First-principles data

CrPSe (P213, #198) by DFT-r2SCAN → shortest P–Se distance 2.30 Å, shortest Cr–P distance 2.45 Å
CsP2SeO8 (C2/m, #12) by DFT-r2SCAN → shortest P–O distance 1.48 Å, shortest Se–O distance 1.91 Å, shortest Cs–O distance 3.10 Å
Y2AuO2 (I4/mmm, #139) by DFT-r2SCAN → shortest Y–O distance 2.22 Å, shortest Y–Au distance 3.31 Å
K4Nb8SiO18(PO4)4 (P-4m2, #115) by DFT-r2SCAN → shortest P–O distance 1.52 Å, shortest Si–O distance 1.64 Å, shortest Nb–O distance 1.87 Å, shortest K–O distance 2.63 Å
V8C2N (C2/m) by DFT-r2SCAN → shortest V–N distance 1.90 Å, shortest V–C distance 1.96 Å
VCr2B6 (P6/mmm) by DFT-r2SCAN → shortest B–B distance 1.71 Å, shortest Cr–B distance 2.30 Å, shortest V–B distance 2.30 Å
Ba2PbUS6 (C2/m, #12) by r²SCAN+rVV10 → shortest U–S distance 2.54 Å, shortest Pb–S distance 2.83 Å, shortest Ba–S distance 3.12 Å
KSb2O4(PO4) (C2/c) by DFT-r2SCAN → shortest P–O distance 1.52 Å, shortest Sb–O distance 1.93 Å, shortest K–O distance 2.80 Å
TlPbUCl6 (P-31c, #163) by r²SCAN+U → shortest U–Cl distance 2.78 Å, shortest Pb–Cl distance 2.90 Å, shortest Tl–Cl distance 3.23 Å
YAgZn4 (P6/mmm, #191) by DFT-r2SCAN → shortest Zn–Zn distance 2.49 Å, shortest Ag–Zn distance 2.86 Å, shortest Y–Zn distance 3.11 Å
Tl2MgF4 (I4/mmm, #139) by DFT-r2SCAN → shortest Mg–F distance 1.98 Å, shortest Tl–F distance 2.83 Å
Ag2ZrAl (P4mm, #99) by DFT-r2SCAN → shortest Ag–Al distance 2.74 Å, shortest Ag–Ag distance 2.91 Å, shortest Zr–Al distance 2.92 Å